First-principles data

α-quartz SiO2 (space group P3221), Sn on Si's site, charge -1, spin 1/2, about C1 symmetry, nucleus: O with 1 Si at 1.57 Å and 1 Sn at 1.99 Å, 1.99 Å from the atom with the most spin; HSE06 (remark: a lower, rearranged state exists); isotropic hyperfine interaction with the oxygen-17 nucleus -43.4 MHz; anisotropic ¹⁷O hyperfine coupling constant b (A∥ = a + 2b) -2.96 MHz; ¹⁷O NQCC -5.16 MHz; asymmetry parameter of the electric-field-gradient (EFG) tensor 0.36; spin-up minus spin-down electron count in the atom's Voronoi cell 0.021 electrons; net s-electron spin within the atom's projector augmented-wave sphere 0.005 electrons
dissociative electron ionisation of an isolated BHFCl molecule into BHCl⁺, atomic fluorine and 2 outgoing electrons; CCSD(T)//ωB97X-D3(BJ) (remark: not checked against measurements); E_th (thermochemical, 0 K) 14.75 eV
180° domain boundary on (31-40) in wurtzite AlN, an IDB* with a kink every 3½ cells, whose step moves those kinks, at +1% biaxial strain across the polar axis; r2SCAN+rVV10 (remark: not checked against measurements; small changes of the gap are unreliable); calculated band gap (of a single domain, on the supercell's k-mesh) 4.68 eV; calculated band gap (with the walls, on the supercell's k-mesh) 4.56 eV; valence band edge relative to the single-domain value 0.09 eV; conduction band offset relative to a single domain -0.03 eV
amorphous silicon oxycarbide with 9% C and no H (modelled as Si42C10O64), reaction Si-O + HCl → Si-Cl + H-O of one molecule with one Si-O bond, at one 1.63 Å bond picked as typical, with the attacked Si bonded to 4 O, and the leaving O to 2 Si at an angle of 134° to the bond; transition-state theory on r2SCAN+rVV10 (remark: not checked against measurements; the glass is a bond-switching model; rough, as the saddle's unstable mode wasn't resolved; the attacked bond doesn't fully break; no tunnelling or back reaction); log10 prefactor (s⁻¹, incl. ZPE term, 25 °C) 11.8; log10(k/s⁻¹) at 400 °C, with the molecule already next to the bond 7.0; base-10 logarithm of the per-bond reaction rate in s⁻¹ under equilibrium with the gas phase (p = 1 bar, T = 400 °C) -8.4; log10 prefactor (s⁻¹, incl. ZPE term, 400 °C) 12.3; log10(k/s⁻¹) at 900 °C, with the molecule already next to the bond 9.4; base-10 logarithm of the per-bond reaction rate in s⁻¹ under equilibrium with the gas phase (p = 1 bar, T = 900 °C) -2.7